Compound	Symmetry	Method	Remark	Largest {hkl} Wulff area fraction [%]
Fe5Pt intermetallic	Cmmm, #65	r2SCAN	35% if the elements aren't told apart	21
LuSc2 intermetallic	Cmcm, #63	r2SCAN+rVV10	52% if the elements aren't told apart	38
Ag3Au2 intermetallic	C2/m, #12	r2SCAN+rVV10	59% if the elements aren't told apart	31
WMo4 intermetallic	C2/m, #12	r2SCAN	58% if the elements aren't told apart	13
Co4ZnGa11 intermetallic	P2/m, #10	r2SCAN+rVV10	52% if the elements aren't told apart	28
titanium niobium carbide TiNb3C4	Cmmm, #65	r2SCAN	100% if the elements aren't told apart	66
K4Na4W7MoO24	P4mm	r2SCAN+rVV10	50% if the elements aren't told apart	27
titanium vanadium carbide Ti3VC4	Cmmm, #65	PBEsol	100% if the elements aren't told apart	68